DFT results

Formula & System & Method & Remark & Result \\
\hline
Si3N4 on polar-face GaN & Si dangling bond (backed by three N) (charge +1; 0.6 Å into the amorphous Si3N4 from the interface at the N face (000-1) of GaN; nearest its centre are Si at 0.0 Å, N at 1.7 Å and N at 1.8 Å) in a stack & PBEsol on HSE06 geometries & atoms' shifts narrowly missed their lab check; one small model of the interface & initial-state N 1s core-level shift (CLS) in binding energy due to the defect for a single atom at 3.2 Å from its centre (lower in value of 2 inequivalent sites there) 0.35 eV; initial-state N 1s core-level shift (CLS) in binding energy due to the defect for a single atom at 3.2 Å from its centre (higher in value of 2 inequivalent sites there) 0.42 eV; defect-induced N 1s BE shift in the initial-state approximation (one atom, 3.4 Å from the defect center) 0.23 eV \\
Si3N4 on the polar faces of Al0.25Ga0.75N & N vacancy (charge -1; 2.3 Å into the amorphous Si3N4 from the interface at the N face (000-1) of Al0.25Ga0.75N; nearest its centre are H at 1.2 Å, N at 1.8 Å and Si at 2.0 Å) in a stack & PBEsol on HSE06 geometries & atoms' shifts narrowly missed their lab check; one small model of the interface; includes a wider rearrangement of the stack; a bond of the stack has broken; a lower structure may be missing & initial-state N 1s core-level shift (CLS) in binding energy due to the defect for a single atom at 2.6 Å from its centre (higher in value of 2 inequivalent sites there) -0.01 eV; initial-state N 1s core-level shift (CLS) in binding energy due to the defect for a single atom at 2.7 Å from its centre (lower in value of 2 inequivalent sites there) -0.83 eV; defect-induced Si 2p BE shift in the initial-state approximation (one atom, 3.5 Å from the defect center) -0.60 eV \\
TiN(001)/a-ZrO2/TiN(001) stack with 5.2 extra O atoms per nm² & O vacancy (1.9 Å into the amorphous ZrO2 from the electrode's outer plane; nearest its centre are Ti at 2.2 Å, O at 2.4 Å and Zr at 2.4 Å) in a stack & PBEsol on r2SCAN geometries & atoms' shifts narrowly missed their lab check; one small model of the interface; a lower structure may be missing & defect-induced N 1s BE shift in the initial-state approximation (one atom, 2.8 Å from the defect center) 0.22 eV; defect-induced O 1s BE shift in the initial-state approximation (one atom, 2.8 Å from the defect center) 0.14 eV; defect-induced N 1s BE shift in the initial-state approximation (one atom, 2.9 Å from the defect center) 0.15 eV; average initial-state N 1s BE shift due to the defect for 2 atoms 3.0 Å from its center 0.15 eV; defect-induced O 1s BE shift in the initial-state approximation (one atom, 3.0 Å from the defect center) 0.08 eV; defect-induced O 1s BE shift in the initial-state approximation (one atom, 3.2 Å from the defect center) 0.13 eV \\
GaN(1-100) with an overlayer of SiO2 & N vacancy (charge +3; 4.4 Å into the GaN from the interface; nearest its centre are Ga at 2.4 Å, Ga at 2.4 Å and Ga at 2.4 Å) in a stack & PBEsol on HSE06 geometries & atoms' shifts narrowly missed their lab check; one small model of the interface & initial-state N 1s core-electron binding energy shift (ΔCEBE) induced by the defect on one atom lying 3.2 Å from its centre, the highest in value of 3 classes at that radius 1.59 eV; defect-induced Ga 2p BE shift in the initial-state approximation (one atom, 3.2 Å from the defect center) 1.38 eV; average initial-state N 1s BE shift due to the defect for 2 atoms 3.3 Å from its center 1.50 eV \\
monoclinic HfO2(010) between TiN(001) electrodes & N vacancy (in the electrode's outer plane; nearest its centre are Ti at 2.2 Å, Ti at 2.2 Å and Ti at 2.2 Å) in a stack & PBEsol on r2SCAN geometries & atoms' shifts narrowly missed their lab check; one small model of the interface; the stack has a lower, rebuilt form & defect-caused initial-state shift of the N 1s binding energy averaged over the 3 atoms 3.0 Å from the defect's center that form the 3rd highest-valued of 3 sorts there 0.03 eV; defect-induced chemical shift of the nitrogen 1s binding energy (initial state, one atom, 2nd highest value among 3 environments at 3.0 Å from the defect centre) 0.07 eV; initial-state N 1s core-electron binding energy shift (ΔCEBE) induced by the defect on one atom lying 3.0 Å from its centre, the highest in value of 3 classes at that radius 0.15 eV; defect-induced N 1s BE shift in the initial-state approximation (one atom, 3.1 Å from the defect center) 0.03 eV; defect-induced O 1s BE shift in the initial-state approximation (one atom, 3.1 Å from the defect center) 0.11 eV; average initial-state O 1s BE shift due to the defect for 2 atoms 3.2 Å from its center 0.07 eV \\